[SevenNet-l3i5 (machine-learned potential)] Ta4ZnGaC2 in P-6m2: bulk modulus = 193 GPa
[PBEsol] La3YSn4 in Cm: bulk modulus = 64 GPa
[SevenNet-l3i5 (machine-learned potential)] NaAgPbSe2 in P2/c: bulk modulus = 19 GPa
[PBEsol] La2ZnSi in P21/m: bulk modulus = 53 GPa